Computed values

Compound  Case  Theory  Bond length from Hf to the ligand's phosphoryl O [Å]  Shortest Hf–OH bond length [angstrom]  d_max(Hf–OH) [angstrom]  Shortest hafnium–water bond length [angstrom]  Longest Hf–water bond distance [angstrom]
Hf(HPO4)(OH)3(H2O)2⁻ (aq)  distorted octahedral, singlet, ligand bound by 1 phosphoryl O, protonated at phosphoryl O; ligand, in any protonation state: phosphate  B3LYP-D4/C-PCM with no outer waters  2.109  2.013  2.022  2.320  2.334